Calculated properties

[r²SCAN] UBiTe (#129), +3% biaxial strain in the (001) plane: computed electronic band gap = 0.00 eV
[r2SCAN+D3(BJ)] C14H18Ag2Cl4N2 (C2/m), -3% biaxial strain in the (001) plane (remark: doubtful): electron effective mass = 1.60 m₀
[r2SCAN+rVV10] SrCa3Au4 (#156): computed electronic band gap = 0.00 eV
[HSE06+D3(BJ)] C12F8N4S2 (C2/m) (remark: doubtful: it includes the strain energy of another functional's geometry): enthalpy of formation = -0.29 eV per atom
[LDA+SOC] Zr3TiAs4 (#156) (remark: doubtful: it includes the strain energy of another functional's geometry): enthalpy of formation = -1.17 eV per atom
[HSE] Ti3Pt2NiSi3 (#8): average volume per atom = 15.8 Å³/atom
[r²SCAN] Sc3GeN (#221), at 6 GPa: average DOS within approximately ±0.2 eV of the Fermi level = 0.526 states/eV per atom
[PET-MAD-S 1.6+D3(BJ) (machine-learned potential)] MgSn2O3 (C2/m): average volume per atom = 16.6 Å³/atom